First-principles data

Q: What does r2SCAN meta-GGA give for B migration by the interstitial mechanism in VC in Fm-3m (remark: not checked against measurements; run without spin, though r2SCAN would give the crystal moments)?
A: The 3D migration energy barrier Em without zero-point correction is 2.24 eV and the 3D migration energy barrier Em with zero-point correction is 2.24 eV.

Q: What does RPBE at r²SCAN's lattice give for a phosphorus-on-germanium substitution (P(Ge)) in zinc-blende SiGe (an ordered alloy, charge +1, Td symmetry, local vibrational mode: the 2nd highest of 2, degenerate, in a phonon gap) (remark: its lab check passed, but had no case like this)?
A: The harmonic mode frequency ω (64-site supercell, Brillouin zone sampled at one point) is 249 cm⁻¹.